DFT results

| Formula | Space group | Functional | Result |
|---|---|---|---|
| Sr2Ga2Al | C2/m | DFT-r2SCAN | electric field gradient (EFG) Vzz at aluminum nuclei 0.53 ×10²¹ V/m²; EFG asymmetry (Al) 0.79; unsigned quadrupole coupling constant (QCC) of Al 1.87 MHz; highest Al NQR frequency 0.511 MHz |
| SrAu3Bi3 | P63/m | r2SCAN+rVV10 | electric field gradient (EFG) Vzz at strontium nuclei -1.57 ×10²¹ V/m²; EFG asymmetry (Sr) 0.00; unsigned quadrupole coupling constant (QCC) of Sr 11.6 MHz; highest Sr NQR frequency 1.93 MHz; electric field gradient (EFG) Vzz at bismuth nuclei -43.3 ×10²¹ V/m²; EFG asymmetry (Bi) 0.59 |
| Li2O8P2V | P21/c | r2SCAN+U | electric field gradient (EFG) Vzz at vanadium nuclei 3.49 ×10²¹ V/m²; EFG asymmetry (V) 0.28; unsigned quadrupole coupling constant (QCC) of V 4.39 MHz; highest V NQR frequency 0.933 MHz |
| B3Ba5CNO9 | C2221 | DFT-r2SCAN | electric field gradient (EFG) Vzz at carbon nuclei -8.15 ×10²¹ V/m²; EFG asymmetry (C) 0.05; electric field gradient (EFG) Vzz at nitrogen nuclei -8.98 ×10²¹ V/m²; EFG asymmetry (N) 0.07; unsigned quadrupole coupling constant (QCC) of N 4.44 MHz; highest N NQR frequency 3.41 MHz |
| As3La6S2Se | C2/m | r2SCAN+rVV10 | electric field gradient (EFG) Vzz at selenium nuclei -1.73 ×10²¹ V/m²; EFG asymmetry (Se) 0.41; electric field gradient (EFG) Vzz at sulfur nuclei -0.70 ×10²¹ V/m²; EFG asymmetry (S) 0.12; unsigned quadrupole coupling constant (QCC) of S 1.18 MHz; highest S NQR frequency 0.589 MHz |
| strontium rhodium aluminum silicide (SrRhAl4Si2) | P4/mmm | DFT-r2SCAN | electric field gradient (EFG) Vzz at aluminum nuclei 2.55 ×10²¹ V/m²; EFG asymmetry (Al) 0.75; unsigned quadrupole coupling constant (QCC) of Al 9.02 MHz; highest Al NQR frequency 2.49 MHz; electric field gradient (EFG) Vzz at silicon nuclei 1.75 ×10²¹ V/m²; EFG asymmetry (Si) 0.00 |
| C14H19NO2 | P21 | r2SCAN+rVV10 | electric field gradient (EFG) Vzz at nitrogen nuclei -6.60 ×10²¹ V/m²; EFG asymmetry (N) 0.37; unsigned quadrupole coupling constant (QCC) of N 3.26 MHz; highest N NQR frequency 2.75 MHz |
| K2Pb2SeS2 | C2/m | r2SCAN+rVV10 | electric field gradient (EFG) Vzz at selenium nuclei 20.0 ×10²¹ V/m²; EFG asymmetry (Se) 0.33; electric field gradient (EFG) Vzz at sulfur nuclei 3.64 ×10²¹ V/m²; EFG asymmetry (S) 0.02; unsigned quadrupole coupling constant (QCC) of S 6.11 MHz; highest S NQR frequency 3.05 MHz |
| Ta2Ru3Pd3 | Pmmm | DFT-r2SCAN | electric field gradient (EFG) Vzz at tantalum nuclei 2.33 ×10²¹ V/m²; EFG asymmetry (Ta) 0.75; unsigned quadrupole coupling constant (QCC) of Ta 179 MHz; highest Ta NQR frequency 36.0 MHz |
| thallium niobium vanadium chloride (TlNb3VCl11) | Pnma | r2SCAN+U | electric field gradient (EFG) Vzz at thallium nuclei 2.82 ×10²¹ V/m²; EFG asymmetry (Tl) 0.40; electric field gradient (EFG) Vzz at vanadium nuclei 0.57 ×10²¹ V/m²; EFG asymmetry (V) 0.32; unsigned quadrupole coupling constant (QCC) of V 0.718 MHz; highest V NQR frequency 0.152 MHz |
| BaAl2Cl8 | P2/c | r2SCAN+rVV10 | electric field gradient (EFG) Vzz at barium nuclei 4.73 ×10²¹ V/m²; EFG asymmetry (Ba) 0.69; unsigned quadrupole coupling constant (QCC) of Ba 27.0 MHz; highest Ba NQR frequency 14.5 MHz; electric field gradient (EFG) Vzz at aluminum nuclei -0.43 ×10²¹ V/m²; EFG asymmetry (Al) 0.99 |
| barium gallium antimonide (Ba4GaSb4) | P42/nmc | r2SCAN+rVV10 | electric field gradient (EFG) Vzz at barium nuclei -3.69 ×10²¹ V/m²; EFG asymmetry (Ba) 0.72; unsigned quadrupole coupling constant (QCC) of Ba 21.1 MHz; highest Ba NQR frequency 11.4 MHz; electric field gradient (EFG) Vzz at gallium nuclei 0.66 ×10²¹ V/m²; EFG asymmetry (Ga) 0.00 |